Simulation summary

Formula, Symmetry, Case, Method, Density of states within about 0.4 eV of the Fermi energy [states/eV per atom]
Mo1 N2 Ti1, P-3m1, "O_N, on 1 of 18 sublattice sites", PBEsol, 0.315
Cu8 P1, I4/mmm, "Vac_Cu^{0} (next to 11 Cu and 1 P), supercell of 27 atoms", PBEsol, 0.331
IrAg2NiAl4, Fmm2, -, PBEsol, 0.280
Al4 La2 Pt3 Sn1, P-4m2, "Ga_Sn, on 1 of 4 sublattice sites", HSE06, 0.491
B1 Ca1 Pt3, Pm, "B_Pt^{0} (12-fold site), supercell of 30 atoms", HSE03, 0.251
RbAgF3, I4/mcm, "O substituting for F (site 2 of 2), 16.7% O", PBEsol, 0.366
Ga4 Ir1 La2 Pt3, C222, -, r2SCAN+SOC, 0.516
ordered ScP0.5As0.5, R-3m, "Se_P, on 1 of 13 sublattice sites", PBEsol, 0.157